{"formula": "low-density a-InGaZnO4 (ρ = 5.53 g/cm³)", "case": "O atom (bonded to 1 In, 2 Ga and 1 Zn at 1.90 to 2.24 Å), pristine, quenched model 1", "xc": "HSE06 on r2SCAN geometries", "remark": "such values missed their lab check; a learned potential made the glass", "¹⁷O QCC (C_Q) [MHz]": 2.43}